Calculated properties

compound & symmetry & system & theory & remark & result \\
\hline
sapphire (Al$_{2}$O$_{3}$) & - & N$_{O}$–H$_{i}$ center, charge 0, C1 symmetry & RPBE at r2SCAN's lattice & - & H···A distance (A = nearest acceptor faced by the defect H, here O) 1.859 Å; length of the defect's N-H bond 1.028 Å \\
m-ZrO$_{2}$ & - & N$_{O}$–H$_{i}$ center, charge 0, at a 3-fold site of O, C1 symmetry & RPBE at r2SCAN's lattice & - & H···A distance (A = nearest acceptor faced by the defect H, here O) 2.156 Å; length of the defect's N-H bond 1.029 Å \\
ordered Hf$_{0.5}$Zr$_{0.5}$O$_{2}$ & No. 7 & Y$_{Hf}$–H$_{i}$ center, polar orthorhombic phase, Hf and Zr in alternate (001) planes, charge 0, C1 symmetry, atom: the defect's H, with 1 O, 1 Zr and 1 Hf as neighbours & r²SCAN & - & d(H···O) to the closest acceptor that O–H points towards 1.97 Å; oxygen–oxygen distance from the donor to the closest acceptor that its O–H bond points towards 2.69 Å; donor–hydrogen–acceptor angle for O–H and the nearest acceptor it faces (O) 129 ° \\
anatase TiO2 & I41/amd & Al on Ti's site next to interstitial H, charge 0, C1 symmetry, atom: the defect's H, with 1 O as neighbours & r²SCAN & - & d(H···O) to the closest acceptor that O–H points towards 2.08 Å; oxygen–oxygen distance from the donor to the closest acceptor that its O–H bond points towards 2.57 Å; donor–hydrogen–acceptor angle for O–H and the nearest acceptor it faces (O) 109 ° \\
InGaZnO$_{4}$ & No. 10 & Zn$_{Ga}$–H$_{i}$ center, Ga and Zn ordered in rows, charge 0, Cs symmetry, atom: the defect's H, with 1 O as neighbours & r²SCAN & - & d(H···O) to the closest acceptor that O–H points towards 1.88 Å; oxygen–oxygen distance from the donor to the closest acceptor that its O–H bond points towards 2.7 Å; donor–hydrogen–acceptor angle for O–H and the nearest acceptor it faces (O) 140 ° \\
β-Ga$_{2}$O$_{3}$ & - & Be$_{Ga}$–H$_{i}$ center, charge +1, at a 4-fold site of Ga, C1 symmetry, atom: the defect's H, with 1 O as neighbours & r²SCAN & - & d(H···O) to the closest acceptor that O–H points towards 2.18 Å; oxygen–oxygen distance from the donor to the closest acceptor that its O–H bond points towards 2.99 Å; donor–hydrogen–acceptor angle for O–H and the nearest acceptor it faces (O) 140 ° \\
tetragonal rutile SnO$_{2}$ & - & Va$_{Sn}$–H$_{i}$ center, charge -3, C1 but nearly Cs symmetry, atom: the defect's H, with 1 O as neighbours & r²SCAN & further local modes may be missing & d(H···O) to the closest acceptor that O–H points towards 2.36 Å; oxygen–oxygen distance from the donor to the closest acceptor that its O–H bond points towards 2.94 Å; donor–hydrogen–acceptor angle for O–H and the nearest acceptor it faces (O) 117 ° \\